Computed values

When the reaction TiCl3* → TiCl2* + Cl* (further dissociation; following TiCl4 → TiCl3* + Cl*; the grafted Ti is bonded to one N of the surface) on TiN(100) surface without adsorbates (surface cell area 1.16 nm²) is calculated with r²SCAN+rVV10, the R(Ti-Cl) in the transition-state geometry, bond broken is 3.60 Å and the minimum possible magnitude of the imaginary frequency at the saddle point is 80 1/cm.